{"formula": "the gas-phase reaction ScCl3 → ScCl2 + Cl", "xc": "PBE0-D3(BJ)", "remark": "not checked against measurements", "reaction enthalpy at 298 K [kJ/mol]": 492.3, "reaction entropy at 298 K and 1 bar [J/(mol K)]": 135}